Calculated properties

Q: What does r2SCAN ΔSCF give for the Ba_Hf–F_i complex in m-HfO2 (charge -1, on the O site with 3 Hf at 2.04 to 2.14 Å, atom: Ba with 7 O at 2.41 to 2.70 Å and 1 F at 2.42 Å, part of the defect) (remark: such values missed their lab check, which had only other elements)?
A: The ΔEB(Ba 3d) relative to Ba_Hf (q = -2) is 0.47 eV, the initial-state contribution to the Ba 3d core-level shift relative to substitutional Ba on the Hf site in charge state -2 is 0.43 eV and the core-hole screening contribution to the Ba 3d binding-energy shift with respect to substitutional Ba_Hf with charge -2 is 0.04 eV.